First-principles data

formula  space group  case  functional  remark  surface energy σ [J m-2]
W2AlC  P63/mmc  (10-10) surface  DFT (r2SCAN)  -  1.9
GaBS2(0001) surface  P6_3mc  -  r2SCAN+rVV10  -  0.2
Ca2Mo3O8  P-1  (010) surface  r2SCAN+U+rVV10  -  1.1
intermetallic Hf2ReIr(111) surface  Fm-3m  -  DFT (r2SCAN)  -  3.0
ThZr5C5N(001) surface  P2_1/m  -  DFT (r2SCAN)  -  0.7
Sc2W5B7 (scandium tungsten boride)  Cmcm  (001)-oriented surface  DFT (r2SCAN)  -  2.9
Nb2N3 (niobium nitride)  Pnma  (100)-oriented surface  DFT (r2SCAN)  -  1.3
ZnGaAl2SiN5(001) surface  P2_1  -  DFT (r2SCAN)  -  2.1
Ti2BeGe3Te(001) surface  P4/nmm  -  DFT (r2SCAN)  -  0.1
Ti4TaGe3 (titanium tantalum germanide)  I4/mcm  (112)-oriented surface  DFT (r2SCAN)  -  2.0
LiRh2O4 (lithium rhodium oxide)  P2_1/c  (010)-oriented surface  DFT (r2SCAN)  -  1.2
Ca11CdW2O12F12(010) surface  P1  -  r2SCAN+rVV10  -  0.9
TaGaSi  Fdd2  (110) surface  DFT (r2SCAN)  -  1.9
CaY6TcSi8O28  P1  (011) surface  DFT (r2SCAN)  -  1.2
Ce2MnN3 (cerium manganese nitride)  Immm  (101)-oriented surface  r2SCAN+rVV10  -  1.9
Ag2AuIn3O6 (silver gold indium oxide)  C2/m  (91-1)-oriented surface  r2SCAN+rVV10  -  1.2
SrCu2O2  C2/m  (20-1) surface  DFT (r2SCAN)  -  0.6
BaBeO2 (barium beryllium oxide)  I-42d  (110)-oriented surface  DFT (r2SCAN)  -  0.2
PbIr2S4 (lead iridium sulfide)  Fd-3m  (311)-oriented surface  DFT (r2SCAN)  -  0.6
intermetallic ScZrNbAl3(01-12) surface  R3m  -  DFT (r2SCAN)  -  1.9
intermetallic CoCuZnGa(331) surface  F-43m  -  DFT (r2SCAN)  -  1.5
pyrite-type PtP2  Pa-3  (110) surface  DFT (r2SCAN)  -  2.0
Cs4Li4Cu2Ga2Se5S3(210) surface  C2  -  DFT (r2SCAN)  may be polar  0.3
SrIrZn  Cmcm  (112) surface  DFT (r2SCAN)  -  0.8
Ba3UO6  R-3  (11-20) surface  r2SCAN+rVV10  perhaps lowered by a distortion  0.8
Sn9Sb6OSe2(11-2) surface  P1  -  DFT (r2SCAN)  -  0.3
TbCu4Cd  F-43m  (100) surface  DFT (r2SCAN)  -  1.6
Lu3As5O12  P1  (1-10) surface  DFT (r2SCAN)  -  0.7
Zn2Ti3Ta2O13 (zinc titanium tantalum oxide)  P-1  (100)-oriented surface  DFT (r2SCAN)  -  1.1
Ga3O3N(11-20) surface  R-3m  -  DFT (r2SCAN)  -  1.8
Rb2WO4  C2/m  (20-1) surface  DFT (r2SCAN)  -  0.2
TiNbIr2B5 (titanium niobium iridium boride)  P-3m1  (0001)-oriented surface  DFT (r2SCAN)  -  2.4